Computed values

| Crystal | Space group | Functional | Remark | Calculated band gap [eV] |
|---|---|---|---|---|
| MgPb3Se3Te | Pmm2 | PBEsol | doubtful: the gap is so narrow that the bands may be crossed or inverted | 0.04 |